Simulation summary

With r²SCAN, we obtain for NiAs-type CrTe a unscreened plasma energy of free electrons of 3.10 eV, a least unscreened plasma energy over polarisations of 2.62 eV, a lowest plasmon of 17.40 eV, a sunlight absorbed by an opaque piece of 57 %, a daylight through a 10 nm film of 67 % and a width of hyperbolic range of 0.00 eV.

Calculations on ZnCuYLa (P4mm, tetragonal) with r²SCAN yield a unscreened plasma energy of free electrons of 4.04 eV, a least unscreened plasma energy over polarisations of 3.66 eV, a lowest plasmon of 11.88 eV, a plasmonic quality −ε1/ε2 at 633 nm of 0.14, a sunlight absorbed by an opaque piece of 40 % and a daylight through a 10 nm film of 30 %.

Calculations on Zn4Cu3Zr2 (Fmmm, orthorhombic) with r²SCAN yield a unscreened plasma energy of free electrons of 3.13 eV, a least unscreened plasma energy over polarisations of 2.79 eV, a lowest plasmon of 13.92 eV, a plasmonic quality −ε1/ε2 at 633 nm of 0.18, a sunlight absorbed by an opaque piece of 37 % and a daylight through a 10 nm film of 19 %.

Calculations on SnTe (P63/mmc, hexagonal) with r2SCAN+rVV10 yield a unscreened plasma energy of free electrons of 2.50 eV, a least unscreened plasma energy over polarisations of 2.03 eV, a lowest plasmon of 14.44 eV, an interband onset of 0.79 eV, a sunlight absorbed by an opaque piece of 43 % and a daylight through a 10 nm film of 9 %.

Calculations on SnPd2SrSb (P4/nmm, tetragonal) with r²SCAN yield a unscreened plasma energy of free electrons of 5.09 eV, a least unscreened plasma energy over polarisations of 4.63 eV, a lowest plasmon of 12.58 eV, a plasmonic quality −ε1/ε2 at 633 nm of 0.97, a sunlight absorbed by an opaque piece of 37 % and a daylight through a 10 nm film of 52 %.

With r²SCAN, we obtain for SnRhHf (P-62m, hexagonal) a unscreened plasma energy of free electrons of 2.86 eV, a least unscreened plasma energy over polarisations of 0.81 eV, a lowest plasmon of 16.41 eV, a sunlight absorbed by an opaque piece of 49 %, a daylight through a 10 nm film of 18 % and a width of hyperbolic range of 0.41 eV.

Calculations on Zn2Nb3N (P4132, cubic) with r²SCAN yield a unscreened plasma energy of free electrons of 1.70 eV, a lowest plasmon of 17.40 eV, a sunlight absorbed by an opaque piece of 43 %, a daylight through a 10 nm film of 19 % and a mean interband ε2 from 800 to 2500 nm of 39.

Calculations on AlRuMnV (P4mm, tetragonal) with r²SCAN yield a unscreened plasma energy of free electrons of 3.33 eV, a least unscreened plasma energy over polarisations of 1.58 eV, a lowest plasmon of 19.32 eV, a sunlight absorbed by an opaque piece of 45 %, a daylight through a 10 nm film of 17 % and a width of hyperbolic range of 0.00 eV.

With r²SCAN, we obtain for PdIrRhTa (Pmmm, orthorhombic) a unscreened plasma energy of free electrons of 4.67 eV, a least unscreened plasma energy over polarisations of 4.39 eV, a lowest plasmon of 9.56 eV, a sunlight absorbed by an opaque piece of 41 %, a daylight through a 10 nm film of 9 % and a width of hyperbolic range of 0.00 eV.

Calculations on GaScY (P-62m, hexagonal) with r²SCAN yield a unscreened plasma energy of free electrons of 2.17 eV, a least unscreened plasma energy over polarisations of 1.77 eV, a lowest plasmon of 13.54 eV, a plasmonic quality −ε1/ε2 at 633 nm of 0.08, a sunlight absorbed by an opaque piece of 49 % and a daylight through a 10 nm film of 32 %.

Calculations on GaCuNb (I4/mmm, tetragonal) with r²SCAN yield a unscreened plasma energy of free electrons of 3.83 eV, a least unscreened plasma energy over polarisations of 3.76 eV, a lowest plasmon of 18.24 eV, a sunlight absorbed by an opaque piece of 47 %, a daylight through a 10 nm film of 24 % and a width of hyperbolic range of 0.00 eV.

Calculations on Sc6PS5 (C2/m, monoclinic) with r²SCAN yield a unscreened plasma energy of free electrons of 4.35 eV, a least unscreened plasma energy over polarisations of 3.79 eV, a lowest plasmon of 2.44 eV, a width of clear window above plasmon of 0.00 eV, a plasmonic quality −ε1/ε2 at 633 nm of 1.5 and a sunlight absorbed by an opaque piece of 37 %.

Calculations on Ca3BiTe4 (I4/mmm) with r2SCAN+rVV10 yield a unscreened plasma energy of free electrons of 4.27 eV, a least unscreened plasma energy over polarisations of 0.21 eV, a lowest plasmon of 1.99 eV, a width of clear window above plasmon of 0.62 eV, a sunlight absorbed by an opaque piece of 50 % and a daylight through a 10 nm film of 90 %.

Calculations on MoHf2C3 (P-3m1, trigonal) with r²SCAN yield a unscreened plasma energy of free electrons of 3.10 eV, a least unscreened plasma energy over polarisations of 3.01 eV, a lowest plasmon of 22.72 eV, a sunlight absorbed by an opaque piece of 47 %, a daylight through a 10 nm film of 30 % and a width of hyperbolic range of 0.00 eV.

With r²SCAN, we obtain for NiCu5Al2 (Pbam) a unscreened plasma energy of free electrons of 6.74 eV, a least unscreened plasma energy over polarisations of 6.39 eV, a lowest plasmon of 17.90 eV, a plasmonic quality −ε1/ε2 at 633 nm of 0.94, a sunlight absorbed by an opaque piece of 28 % and a daylight through a 10 nm film of 39 %.

Calculations on Ru2WP (P4/mmm, tetragonal) with r²SCAN yield a unscreened plasma energy of free electrons of 5.83 eV, a least unscreened plasma energy over polarisations of 5.57 eV, a sunlight absorbed by an opaque piece of 40 %, a daylight through a 10 nm film of 10 %, a width of hyperbolic range of 0.00 eV and a mean interband ε2 from 800 to 2500 nm of 24.

Calculations on Zr4Fe4Si7 (I4/mmm) with r²SCAN yield a unscreened plasma energy of free electrons of 1.59 eV, a least unscreened plasma energy over polarisations of 1.32 eV, a lowest plasmon of 19.90 eV, a sunlight absorbed by an opaque piece of 47 %, a daylight through a 10 nm film of 24 % and a width of hyperbolic range of 0.00 eV.

Calculations on Pt3SrSi (C2/m, monoclinic) with r²SCAN yield a unscreened plasma energy of free electrons of 3.53 eV, a least unscreened plasma energy over polarisations of 3.37 eV, a lowest plasmon of 13.34 eV, a plasmonic quality −ε1/ε2 at 633 nm of 0.20, a sunlight absorbed by an opaque piece of 42 % and a daylight through a 10 nm film of 27 %.

Calculations on Sc4PdAg (F-43m) with r²SCAN yield a unscreened plasma energy of free electrons of 1.49 eV, a lowest plasmon of 11.65 eV, a plasmonic quality −ε1/ε2 at 633 nm of 0.02, a sunlight absorbed by an opaque piece of 45 %, a daylight through a 10 nm film of 25 % and a mean interband ε2 from 800 to 2500 nm of 31.

With r2SCAN+rVV10, we obtain for CuRhBa2 (P63/mmc, hexagonal) a unscreened plasma energy of free electrons of 2.02 eV, a least unscreened plasma energy over polarisations of 1.76 eV, a lowest plasmon of 7.56 eV, a sunlight absorbed by an opaque piece of 52 %, a daylight through a 10 nm film of 33 % and a width of hyperbolic range of 0.00 eV.

With r2SCAN+rVV10, we obtain for AgBaN (C2/m, monoclinic) a unscreened plasma energy of free electrons of 2.92 eV, a least unscreened plasma energy over polarisations of 1.93 eV, a lowest plasmon of 7.46 eV, a sunlight absorbed by an opaque piece of 52 %, a daylight through a 10 nm film of 44 % and a width of hyperbolic range of 0.00 eV.

Calculations on Al2Ru3Ge (Cmmm, orthorhombic) with r²SCAN yield a unscreened plasma energy of free electrons of 6.38 eV, a least unscreened plasma energy over polarisations of 5.59 eV, a sunlight absorbed by an opaque piece of 41 %, a daylight through a 10 nm film of 50 % and a mean interband ε2 from 800 to 2500 nm of 8.3.

With r²SCAN, we obtain for La12Ni6Au (Im-3) a unscreened plasma energy of free electrons of 2.08 eV, a lowest plasmon of 10.58 eV, a plasmonic quality −ε1/ε2 at 633 nm of 0.49, a sunlight absorbed by an opaque piece of 36 %, a daylight through a 10 nm film of 27 % and a mean interband ε2 from 800 to 2500 nm of 54.

Calculations on Pt3Ag2 (P-3m1) with r²SCAN yield a unscreened plasma energy of free electrons of 6.88 eV, a least unscreened plasma energy over polarisations of 4.33 eV, a plasmonic quality −ε1/ε2 at 633 nm of 0.81, a sunlight absorbed by an opaque piece of 28 %, a daylight through a 10 nm film of 29 % and a width of hyperbolic range of 0.00 eV.